Simulation summary

HSE predicts that Cd2BeZnS2Se2 [Pm] (remark: doubtful: it includes the strain energy of another functional's geometry) has an enthalpy of mixing ΔH_mix from the Pmn21 end members CdZnSSe and CdBeSSe of 6.964 meV per atom.